Calculated properties

Calculations on PdPtSi2(010) surface [No. 31] (16.6 Å film) with PET-OMAD-S (machine-learned potential) yield a specific surface energy of 1.65 J/m^2.